Calculated properties

According to ωB97X-D3(BJ), the transition state for the gas-phase protolysis reaction GeCl4 + (CH3)3CNH2 → GeCl3NHC(CH3)3 + HCl (singlet path) has a d(H–Cl) of the forming bond of 1.74 Å and a MBO of the forming H–Cl bond of 0.42.
At the ωB97X-D3(BJ) level, the pre-reaction complex of the gas-phase protolysis MoOCl2F2 + HF → MoOClF3 + HCl (singlet) shows a r(H–Cl) for the bond made in the reaction of 2.47 Å and a MBO of the H–Cl bond that forms in the reaction of 0.04.